Calculations on monoclinic Y₇La₅ in C2/m, #12 with r2SCAN meta-GGA yield a DOS at EF of 1.08 per eV per atom. Calculations on BaAgAu4Sn2 in R-3m with r2SCAN meta-GGA yield a DOS at EF of 0.24 per eV per atom. Calculations on orthorhombic OsMo₂B₂ in Pnnm, #58 with r2SCAN meta-GGA yield a DOS at EF of 0.56 per eV per atom. With r2SCAN meta-GGA, we obtain for monoclinic CuY₄Se₂S in P2/m, #10 a DOS at EF of 0.61 per eV per atom. With r2SCAN meta-GGA, we obtain for orthorhombic Ni₂Y₃ in Cmmm, #65 a DOS at EF of 0.82 per eV per atom. With r2SCAN meta-GGA, we obtain for tetragonal Sn₄Pd₃MgBa₂ in P-4m2, #115 a DOS at EF of 0.50 per eV per atom. With r2SCAN meta-GGA, we obtain for hexagonal GaV₄AsN₂ in P-6m2, #187 a DOS at EF of 0.55 per eV per atom. With r2SCAN meta-GGA, we obtain for rhombohedral ZnRu₃Y₂ in R-3m, #166 a DOS at EF of 0.57 per eV per atom.